Calculated properties

At the DFT-LDA level, AlGa2ScN4 (space group P3m1) ((0001)-plane biaxial strain: -3%) shows an average volume per atom of 11.1 A^3/atom.
At the DFT (PBEsol) level, Cu2Zr3Hf (space group P4mm) shows a ρ(300 K) of 30.6 μΩ-cm.
At the DD-RSH-CAM level, V2ScLuO8 (space group I-4) shows a calculated band gap of 5.07 eV.
At the HSE06 hybrid DFT level, YWO4 (space group Cmmm) (remark: without LO-TO splitting) shows an ω_max(Γ) of 833 cm-1.